Crystal & Symmetry & observed & Method & Remark & Bulk over shear modulus & Longitudinal sound speed [km/s] & Transverse sound speed [km/s] & Mean sound speed [km/s] & Debye temperature [K] & Minimum lattice thermal conductivity [W/(m K)] \\
\hline
CaPd$_{2}$PtB & P4mm & - & r²SCAN & metallic, and in good metals electrons carry most of the heat & 4.13 & 4.40 & 1.88 & 2.13 & 253 & 0.73 \\
Ca$_{2}$LaSe$_{3}$ & P$\bar{3}$m1 & - & r2SCAN+rVV10 & metallic, and in good metals electrons carry most of the heat & 1.62 & 4.79 & 2.79 & 3.09 & 309 & 0.65 \\
CuSCN & P6$_{3}$mc & - & r²SCAN & - & 3.22 & 5.01 & 2.35 & 2.64 & 306 & 0.82 \\
GaSe & C2/m & GaSe (hexagonal, P63/mmc): Debye temperature 190 K (at 0 K) & r2SCAN+rVV10 & - & 1.63 & 3.22 & 1.87 & 2.07 & 212 & 0.46 \\
SrAu$_{2}$SnS$_{4}$ & I222 & - & r2SCAN+rVV10 & - & 3.86 & 2.71 & 1.19 & 1.34 & 137 & 0.33 \\
Nb$_{2}$Ir$_{2}$GaSb & I$\bar{4}$2d & - & r²SCAN & - & 2.43 & 5.16 & 2.66 & 2.98 & 332 & 0.82 \\
Sc$_{2}$WO$_{6}$ & P4$_{2}$/mnm & - & r²SCAN & - & 2.14 & 7.49 & 4.02 & 4.49 & 588 & 1.7 \\
Ni$_{5}$Rh$_{2}$Zn & Fmmm & - & r²SCAN & metallic, and in good metals electrons carry most of the heat & 2.23 & 5.81 & 3.07 & 3.44 & 450 & 1.3 \\